Computed values

[DFT-r2SCAN] BaGaH₅ in P2₁: number of electrons in occupied 1s states per H atom = 1.3, occupied H 1s band center relative to the valence band maximum = -2.10 eV
[DFT-r2SCAN] HfIrGa in Pnma: absorptive part of the interband relative permittivity at 0.5 eV = 47, absorptive part of the interband relative permittivity at 0.75 eV = 41, absorptive part of the interband relative permittivity at 1 eV = 38, absorptive part of the interband relative permittivity at 1.25 eV = 33, absorptive part of the interband relative permittivity at 1.5 eV = 23, absorptive part of the interband relative permittivity at 2 eV = 16
[r2SCAN+rVV10] CuI₂Br₄ in P1: magnitude of ms(Cu) with SOC = 0.24 Bohr magnetons
[DFT-HSE06] RbGa₃ in I4̄m2: theoretical smallest direct band-gap energy Eg,dir = 0.78 eV, theoretical energy gap including spin-orbit interaction = 0.57 eV